Computed values

[SevenNet-l3i5 (machine-learned potential)] Y₂Ni₂Cu₃ in C2/m, #12: bulk elastic modulus = 85 GPa
[PBEsol] CsRhSe₂ in P3̄m1, #164: bulk elastic modulus = 58 GPa